DFT results

When the reaction [Fe(OH)2(H2O)3](aq) ⇌ [Fe(OH)3(H2O)]⁻(aq) + H2O + H⁺(aq) is calculated with ωB97M-V/SMD//B3LYP-D4 with no outer waters and a literature proton hydration energy (remark: this method missed its lab check; the method's mean absolute error on like measurements is 4.1 log units), the pKa at 25 °C is 12.7 and the standard Gibbs energy of reaction at 25 °C is 72.6 kJ/mol. We ran rev-vdW-DF2 with spin-orbit coupling on 5L-WSe2 in the AbA/CaC/AbA/CaC/AbA configuration (bottom-up stacking notation, uppercase anions) (remark: not checked against measurements) and found that its valence band maximum relative to the vacuum above (at Γ) is -5.058 eV, its share of the valence band maximum on layer 1 from the bottom is 5 %, its share of the valence band maximum on layer 2 from the bottom is 25 %, its share of the valence band maximum on layer 3 from the bottom is 40 %, its share of the valence band maximum on layer 4 from the bottom is 25 % and its share of the valence band maximum on layer 5 from the bottom is 5 %. When SiH2(NEt2)2 adsorbed on hydroxylated monoclinic HfO2(-111), with 2.3 terminal OH and 2.3 bridging OH per nm² (associative (non-dissociative) adsorption at 0.57 nm⁻²) is calculated with rev-vdW-DF2//r²SCAN+rVV10 (remark: not checked against measurements), the adsorption energy (negative if bound) is -0.94 eV. When the elementary step cyclo[CH(O)CHCH2CHCHCH]* → cyclo[CCH(O)CHCHCHCH2]* + H* on the Rh(211) surface is calculated with rev-vdW-DF2 (remark: this method missed its lab check), the activation barrier from the adsorbed reactant is 0.44 eV. We ran HSE06-D3(BJ)//r²SCAN+rVV10 on the etch step (*O)3SiF + H2O(g) → (*O)2SiF(OH) + *OH (H2O breaking the Si-O back bond) on amorphous SiO2 with 1.4 × 10¹⁴ free OH groups/cm² (1.45 nm² slab cell, reaction at the Si with starting bonds of 1.58 Å to F and 1.62, 1.64 and 1.66 Å to O, of which the 1.66 Å one is cleaved) (remark: one patch of a glass that a learned potential made; one site of one small amorphous model; the surface is metastable, as it has a lower form) and found that its theoretical gap of the thin slab with its surface states (before the step) is 6.88 eV, its highest occupied level of the slab (before the step, relative to vacuum) is -8.99 eV, its lowest unoccupied level of the slab (before the step, relative to vacuum) is -2.11 eV, its theoretical gap of the thin slab with its surface states (at the transition state) is 6.85 eV and its theoretical gap of the thin slab with its surface states (with the products adsorbed) is 7.04 eV. When interstitial Si in diamond cubic Si (space group Fd-3m) (charge +1, spin 1/2, about C3v symmetry, nucleus: Si with 6 Si at 2.41 to 2.53 Å, part of the defect and with the most spin) is calculated with DD-PBE0 on HSE06 geometries (remark: this charge is never the stable one), the net spin on the atom (in its Voronoi cell) is 0.217 electrons. When the gas-phase DEA pathway from H3PO3 to the fragment anion OH⁻ and its neutral counterpart HOPHO (parent molecule: phosphonic acid) is calculated with PBE0-D3(BJ)//ωB97X-D3(BJ) (remark: not checked against measurements), the thermochemical threshold energy at 0 K is 3.30 eV. When gaseous MoCp (name: (cyclopentadienyl)molybdenum) is calculated with ωB97M-V//ωB97X-D3(BJ) (remark: not checked against measurements), the vertical electron affinity is 0.79 eV, the adiabatic electron affinity is 0.94 eV and the anion vertical detachment energy is 0.97 eV. We ran one-shot HSE06 on r²SCAN+rVV10 orbitals and geometries on a Pca2_1 ZrO2 (001) slab in vacuum (6 cation layers) (P along [001], double-sided H2O adsorption (2 per face) with 1 H⁺ removed at P+ and re-adsorbed at P−, all per 27 Å² cell) (remark: not checked against measurements; sensitive to the arrangement of H; the k-mesh can miss a band edge) and found that its ionisation energy (polarization's positive face) is 6.80 eV, its ionisation energy (polarization's negative face) is 6.28 eV, its electron affinity (polarization's positive face) is 1.25 eV, its electron affinity (polarization's negative face) is 0.73 eV and its theoretical band gap (counting any surface states) is 5.56 eV. We ran transition-state theory on HSE06-D3(BJ)//r²SCAN+rVV10 on the reaction O-H* + AlMe3 → O-AlMe2* + CH4 (AlMe3 = trimethylaluminium) at a full inhibitor layer of acetic acid (bound by AcOH + OH* → C2H3O2* + H2O; 5.4 per nm²), less one molecule per cell, on amorphous Al2O3 with 7.2 OH/nm² (10 Pa gas pressure, 1.11 nm² cell) (remark: not checked against measurements; an unconfirmed saddle; one patch of a glass that a learned potential made; the reference layer relaxed to a lower form; the slab has a lower form; with estimated vibrations) and found that its log10 of the net rate per site in s⁻¹, ignoring competing reactions (150 °C) is 0.3, its log10 of the net rate per site in s⁻¹, ignoring competing reactions (250 °C) is 1.7 and its log10 of the net rate per site in s⁻¹, ignoring competing reactions (350 °C) is 1.1. We ran scalar-relativistic r²SCAN on the Ge + Pb system (two neutral atoms in free space) (lead projectile, germanium target at rest, energies in the laboratory system, classical scattering by the repulsive branch of the lowest state identified) (remark: not checked against measurements) and found that its nuclear stopping cross section (at 385 eV) is 721 eV Å², its nuclear stopping cross section (at 1156 eV) is 1420 eV Å², its nuclear stopping cross section (at 3853 eV) is 2720 eV Å² and its nuclear stopping cross section (at 11558 eV) is 4480 eV Å². When a Ga atom (neighbours O at 1.81, 1.84, 1.85 and 1.87 Å; nearest metal Zn at 2.99 Å) in amorphous In-Ga-Zn oxide (In:Ga:Zn = 1:3:2) (defect-free, quenched sample 4) is calculated with r²SCAN (remark: not checked against measurements; a learned potential made the glass), the initial-state Ga 1s binding-energy shift (relative to its element's mean in the defect-free film) is -0.57 eV. We ran scalar-relativistic LDA on an isolated pair of neutral Sr and Xe atoms (lowest electronic state found, relative to the separate atoms) (remark: not checked against measurements) and found that its interaction energy (3.75 Å apart) is -0.009 eV, its interaction energy (4 Å apart) is -0.040 eV and its interaction energy (4.4 Å apart) is -0.055 eV. We ran r²SCAN+rVV10 on one He atom in AlN (amorphous) (most stable site in a single supercell, center 2.28 Å from the nearest unperturbed host atom, shortest guest–host distance d(He–Al) = 2.32 Å, static) (remark: a learned potential made the glass) and found that its harmonic wavenumber of the guest with the glass held still (highest mode) is 520 cm-1, its harmonic wavenumber of the guest with the glass held still (2nd highest mode) is 390 cm-1 and its harmonic wavenumber of the guest with the glass held still (3rd highest mode) is 230 cm-1. When the Al(i) defect in AlSc (space group Pm-3m, cubic) (Al-Al split interstitial at an Al site, axis close to ⟨1-10⟩) is calculated with RPBE + dilute-defect thermodynamics with r²SCAN vibrations (remark: not checked against measurements), the log10 of the equilibrium concentration per lattice site at 400 °C (stoichiometric crystal) is -18.7, the log10 of the equilibrium concentration per lattice site at 400 °C (0.2 at.% excess Al) is -17.3 and the log10 of the equilibrium concentration per lattice site at 400 °C (0.2 at.% excess Sc) is -20.0. When the gas-phase proton-transfer reaction GeCl4 + CH3OH → GeCl3OCH3 + HCl is calculated with ωB97M-V//ωB97X-D3(BJ), the Eckart tunneling factor at the highest transition state (100 °C) is 1.1, the Eckart tunneling factor at the highest transition state (200 °C) is 1, the Eckart tunneling factor at the highest transition state (300 °C) is 1 and the Eckart tunneling factor at the highest transition state (400 °C) is 1.